DFT results

WIr3O8 (C2/m); DFT (PBE); density of states within about 0.4 eV of the Fermi level 0.416 states/eV per atom
TiW3C2 (P63/mmc), on the lattice of HfW3C2; BLYP; density of states within about 0.4 eV of the Fermi level 0.831 states/eV per atom
In3Al3N4P2 (P3m1), at 9 GPa; vdW-DF-cx; density of states within about 0.4 eV of the Fermi level 0.092 states/eV per atom
TiV2NbO8 (Pm), biaxial ε∥ = +1%, (010) plane; DFT (PBE); density of states within about 0.4 eV of the Fermi level 0.326 states/eV per atom; spin polarisation near the Fermi level 87.05 %; largest spin moment on one atom 1.483 μB
Ge5C7 (Cm); DFT (PBEsol); density of states within about 0.4 eV of the Fermi level 0.191 states/eV per atom
HfTaNbC3 (P3m1); r2SCAN meta-GGA; density of states within about 0.4 eV of the Fermi level 0.266 states/eV per atom
W6PtAl (P-4m2); DFT (PBEsol); density of states within about 0.4 eV of the Fermi level 0.651 states/eV per atom
TaNbN2 (P2/m), under 3 GPa; LAK; density of states within about 0.4 eV of the Fermi level 0.368 states/eV per atom